DFT results

Crystal & Case & Theory & Remark & Result \\
\hline
amorphous In-Ga-Zn oxide (In:Ga:Zn = 2:2:1) & - & DFT-r2SCAN & a learned potential made the glass & In–O bond length (mean) 2.181 Å; Ga–O bond length (mean) 1.888 Å; Zn–O bond length (mean) 2.015 Å; average coordination number of In 5.48; average coordination number of Ga 4.32; average coordination number of Zn 4.25 \\
solid In(OtBu)3(C2H7N) (C2H7N has SMILES CNC) & hypothetical molecular crystal built by substitution in the Ga analogue's structure, P21/c, 4 f.u. in the primitive cell, crystallographic disorder replaced by an ordered arrangement & rev-vdW-DF2 & the real compound may be bridged, and far less volatile & average length of the In–O bonds 2.054 Å; average length of the In–N bonds 2.254 Å; min. intermol. O-H dist. 1.81 Å; min. intermol. O-N dist. 2.85 Å; shortest H···H contact between neighboring molecules 2.16 Å; min. intermol. In-N dist. 4.16 Å \\
solid In2(C7H10F6NO2)2(Me)4 (C7H10F6NO2 has SMILES COCCNCC([O-])(C(F)(F)F)C(F)(F)F) & molecular crystal, SG P21/c, 2 f.u./primitive cell & rev-vdW-DF2 & - & average length of the In–O bonds 2.346 Å; average length of the In–C bonds 2.160 Å; average length of the In–N bonds 2.497 Å; min. intermol. C-H dist. 2.63 Å; min. intermol. O-H dist. 2.50 Å; shortest H···H contact between neighboring molecules 2.24 Å \\
solid In(C5H7O3)3 (C5H7O3 has SMILES COC(=O)C=C(C)[O-]) & hypothetical molecular crystal built by substitution into the Al analogue's structure, P$\bar{1}$, 2 f.u. per primitive cell & rev-vdW-DF2 & - & average length of the In–O bonds 2.158 Å; min. intermol. O-H dist. 2.40 Å; min. intermol. C-H dist. 2.76 Å; shortest C···C contact between neighboring molecules 3.39 Å; min. intermol. In-C dist. 4.37 Å \\